Calculated properties

When Rh on Dy's site in Dy2O3 (Ia-3) (on the 8a site with 6 O neighbours at a mean 2.28 Å) is calculated with DD-RSH-CAM (remark: a charge may not be stable; a further charge may be stable), the lowest stable charge state is -4 e.
When P on Si's site near Si on Ti's site in titanium disilicide (Fddd) (lattice parameters ordered a < b < c) is calculated with RPBE (remark: not checked against measurements), the formation energy relative to that of off-center P on Ti's site is -0.31 eV.
When the gas-phase reaction Ru(dmpd)2 + C6H5OH → Ru(OC6H5)(dmpd) + Hdmpd (second reactant: a molecular model of a phenolic hydroxyl; surface modeled: an oxidised carbon mask, or a resist; Hdmpd: 2,4-dimethyl-1,3-pentadiene, dmpd: 2,4-dimethylpentadienyl) is calculated with transition-state theory with Eckart tunneling on PBE0-D3(BJ)//ωB97X-D3(BJ) (remark: not checked against measurements; part of the path wasn't followed, so the barrier may be higher), the log10 rate constant (cm3 molecule-1 s-1, 100 °C, high-P limit) is -24.0, the log10 rate constant (cm3 molecule-1 s-1, 200 °C, high-P limit) is -21.9, the log10 rate constant (cm3 molecule-1 s-1, 300 °C, high-P limit) is -20.9 and the log10 rate constant (cm3 molecule-1 s-1, 400 °C, high-P limit) is -20.1.
We ran rev-vdW-DF2 on Rh(EtCp)(cod) adsorbed on Rh(211) precovered with 7.9 O per nm² (1.78 nm² cell, cod: 1,5-cyclooctadiene) (remark: this method missed its lab check on clean surfaces; an adsorbate's ring lies on the surface, and has nearly left its metal; an adsorbed state may be short-lived; the clean surface was searched harder than the layer; it binds differently on the clean surface) and found that its adsorption energy penalty vs. the clean surface (positive = weaker binding) is 1.69 eV.
When a Ga atom (neighbours O at 1.87, 1.88 and 1.90 Å; H at 1.59 Å; nearest metal In at 2.97 Å; 1.54 Å from the defect) at an O vacancy holding one H (charge -1; as H on metal; the missing O was bonded to 3 Ga; nearest metals Ga at 1.5 Å, Ga at 2.1 Å, Ga at 2.4 Å, Ga at 3.7 Å and Ga at 3.8 Å) in amorphous oxide with a metal composition of In:Ga:Zn = 1:4:1 is calculated with HSE06 on r2SCAN geometries (remark: such values missed their lab check; a learned potential made the glass; metals trap two of the electrons, and in HSE06 such forms are almost never as stable as charge +1), the ⁷¹Ga C_Q is 27.2 MHz and the quadrupolar asymmetry is 0.89.
When O interstitial in amorphous InGaZnO4 (cooling rate 270 K/ps) (at a site where it rests at charge 0 as a peroxide ion, with O bonded to Zn at 2.00 Å, In at 2.09 Å, and O bonded to In at 2.12 Å, Zn at 2.27 Å, Zn at 2.32 Å) is calculated with DFT (r2SCAN) (remark: a learned potential made the glass; not checked against measurements, and a related check on crystals missed; the RPA puts such levels lower in energy; one site in one model; includes a lasting rearrangement of the glass; the holes would rather be in the valence band), the (0/2-) level's depth below the conduction band minimum is 1.13 eV.
We ran DFT (r2SCAN) on the point defect Au_Ga in zinc-blende gallium monoarsenide (F-43m) (defect charge of -2) (remark: such values missed their lab check; one k-point can split like atoms by about 0.3 eV) and found that its As 3d ΔBE (initial state, defective minus perfect crystal, 4-atom average at 2.5 Å from the defect center) is -0.84 eV.
We ran DFT (r2SCAN) on a Zn atom (bonded to 4 O; 3.41 Å from the defect) at interstitial H (charge +1; as a hydroxyl; nearest metals Zn at 2.3 Å, Zn at 2.4 Å, Zn at 2.5 Å, Zn at 2.8 Å and In at 3.3 Å) in amorphous ternary oxide containing indium and zinc in a mole ratio of 1 to 3 (remark: such values missed their lab check; a learned potential made the glass; includes a lasting rearrangement of the glass) and found that its nuclear quadrupole coupling constant C_Q of ⁶⁷Zn is 20.1 MHz and its quadrupolar asymmetry is 0.74.